SevenNet-l3i5 (machine-learned potential) predicts that Ca2Ir4ZnSi3 (P-4m2) has an atomic volume of 17 A^3/atom.
LDA gives NiCu2O2 (C2/c) (spins parallel) a magnetization M of 0.4 Bohr magnetons per atom.
LDA gives Hg3PbS4 (P-43m) a harmonic average of the effective mass of holes over crystal directions of 1.295 m_e, an arithmetic mean of the Voigt and Reuss shear moduli of 5.46 GPa, a Young's modulus E in the Hill approximation of 15.91 GPa, an elastic stiffness constant C11 of 69.84 GPa and an elastic stiffness constant C12 of 58.61 GPa.
WC predicts that Co2PtFeMn2 (P4mm) has a density of states N(E) averaged over approximately E_F ± 0.2 eV of 0.887 states/eV per atom, a spin polarization around the Fermi energy of 10.44 % and a largest local spin magnetic moment μ_spin of 3.207 μB.
MVS gives Au2Pd (Cmmm) a density of states N(E) averaged over approximately E_F ± 0.4 eV of 0.328 states/eV per atom.
r²SCAN predicts that Ga6NP4As (P3m1) (at 2.5 GPa) has an atomic volume of 19 A^3/atom.
r²SCAN gives AlCo5Si4 (P4/mmm) a density of states N(E) averaged over approximately E_F ± 0.2 eV of 0.144 states/eV per atom and a largest local spin magnetic moment μ_spin of 0.906 μB.
PET-OMat-S (machine-learned potential) predicts that AlGa3BAs5 (R3m) (on the lattice of Ga3AlBP5) has an elastic stiffness constant C44 of 22.76 GPa, a Poisson's ratio (Hill) of 0.365, a longitudinal acoustic velocity (polycrystalline average) of 5.539 km s⁻¹, a transverse wave speed c_T in a polycrystalline solid of 2.556 km s⁻¹ and a θ_D^el of 321.3 K.
r²SCAN gives RuCoLaBaO6 (I-4) an atomic volume of 13 A^3/atom.
HSE06 gives CdSn4Se5 (I4/m) a calculated E_g of 0.3 eV.
SCAN+rVV10 predicts that In5N2As3 (R3m) (remark: doubtful: it includes the strain energy of another functional's geometry) has an E_f of 0.0 eV atom⁻¹.
GGA-PBEsol gives Ni3Co (I4/mmm) a lowest ω_opt(Γ) (< 0 if imaginary) of 162.8 cm^-1.
WC predicts that Pt3NiSr2Si4 (P-4m2) has an atomic volume of 18 A^3/atom.
MS2 predicts that rock-salt mercury monoxide has a calculated E_g of 0.0 eV. As measured, HgO (Pnma) has a band gap of 2.15 eV (300 K).
PBE0 predicts that Sn2Pb3MgS6 (P3m1) (-1% biaxial strain in the (0001) plane) (remark: doubtful: the step to a band edge, which was taken from another method's bands, may not hold here) has a calculated E_g of 0.7 eV.
MACE-MPA-0 (machine-learned potential) gives NbLaPb2O6 (C2/m) an E_f of -2.4 eV atom⁻¹.
r2SCAN+SOC predicts that NbVInC (P-3m1) has an atomic volume of 15 A^3/atom.
GGA-PBEsol gives ZrSiS (zirconium silicon sulfide) (P4/nmm) (-3% biaxial strain in the (110) plane, other dimensions held) a lowest ω_opt(Γ) (< 0 if imaginary) of 138.5 cm^-1.
GGA-PBEsol predicts that Pb4CdSe5 (I4/mmm) (+1% biaxial strain in the (110) plane) has an atomic volume of 28 A^3/atom.
r2SCAN+rVV10 predicts that CS2 (carbon bisulfide) (Cmce) has a strong-absorption onset (α = 10 μm⁻¹) of 3.315 eV, a reflectance R at λ = 589 nm of 17.48 %, an index of refraction at 589 nm of 2.437, an optical extinction coefficient at a wavelength of 589 nm of 0.000, an index of refraction at 193 nm of 1.287 and an optical extinction coefficient at a wavelength of 193 nm of 0.062.
HSE06 predicts that CsRbNaYCl6 (F-43m) (-2.4% biaxial strain in the (001) plane, other dimensions held) has a calculated E_g of 6.5 eV.
GGA-PBEsol gives SrOsFeO6 (P-31m) (remark: not the ground state) a density of states N(E) averaged over approximately E_F ± 0.4 eV of 0.452 states/eV per atom, a spin polarization around the Fermi energy of -22.89 % and a largest local spin magnetic moment μ_spin of 2.158 μB.
LDA gives La2CaO4 (Fd-3m) an E_f of -3.5 eV atom⁻¹.
r²SCAN gives CoSc4 (I4/m) an atomic volume of 21 A^3/atom.
r2SCAN+SOC gives Zn2Au3Cu3Ba8 (Fmm2) (Fmm2 order with 25% unlike pairs) (remark: doubtful: it includes the strain energy of another functional's geometry) an energy per atom referenced to the Fmm2-ordered phase with 100% unlike pairs of -1.686 meV/atom.
LDA gives MnFeCoPd (I-4m2) (remark: not the ground state) a density of states N(E) averaged over approximately E_F ± 0.2 eV of 1.477 states/eV per atom, an average Fermi velocity of 2.377 10⁵ m/s, a spin polarization around the Fermi energy of 36.97 % and a largest local spin magnetic moment μ_spin of 2.196 μB.
PET-MAD-S 1.6+D3(BJ) (machine-learned potential) predicts that MgSr2H6 (P-3m1) (-1% uniaxial strain along [11-20]) has a strain energy E_s of 0.348 meV/atom and an axial stress under uniaxial loading (tensile positive) of -0.946 GPa.
N12 predicts that Al4RhIr2 (R-3m) has an atomic volume of 15 A^3/atom.
HISS predicts that Ta5Sc (C2/m) has a density of states N(E) averaged over approximately E_F ± 0.2 eV of 0.925 states/eV per atom.
HSE06 predicts that Al3GaMg2O8 (R3m) (+1.2% biaxial strain in the (10-10) plane) has an average electron effective mass of 0.36 m_e.
HSE06+D3(BJ) predicts that CH3N3O2S (P-1) (at 1.5 GPa) has a calculated E_g of 5.7 eV.
PET-MAD-S 1.6 (machine-learned potential) gives In6PAs2Sb3 (P1) an E_f of -0.3 eV atom⁻¹.